First-principles data

orthorhombic LiMnZrS₄ (space group Imma, orthorhombic) | r²SCAN | calculated band gap 0.00 eV
hexagonal LuPtP (space group P6̄m2, hexagonal) | HSE | calculated band gap 0.00 eV
tetragonal Rb₂NiCl₅ (space group I4mm, tetragonal), (100) slab, film 17.6 angstroms in thickness | HISS | calculated band gap 1.99 eV
cubic HfIrCuAl (space group F4̄3m, cubic), (110) slab, film 4.4 angstroms in thickness | HSE | calculated band gap 0.00 eV